DFT results

[r2SCAN] Al1 Co3 W2 [Cmmm], -1.2% (001) biaxial strain: longest Al–X distance (X = first-shell neighbor) = 2.731 Å, ε_⊥ (normal to the (001) plane) = 0.955 %
[AM05] half-Heusler ZrCoBi, uniaxially strained by +2% along [110], zero transverse strain: strain-induced change in total energy = 4.974 meV per atom, axial stress under uniaxial loading (tensile positive) = 4.145 GPa
[LDA] B1 AlAs: electronic DOS in a window of about ±0.4 eV centered on the Fermi energy = 0.373 states/eV per atom
[rev-vdW-DF2] Pt3 Zn1 [P4/mmm]: calculated band gap E_g = 0.0 eV